Calculated properties

Task: estimate the r2SCAN+U result for Cr$_7$(PO$_4$)$_6$ (P$\bar{1}$).
Answer: energy of formation -2.41 eV/atom

Q: What does r2SCAN+rVV10 give for NiTiTe2 (Pmna)?
A: The energy of formation is -0.67 eV/atom.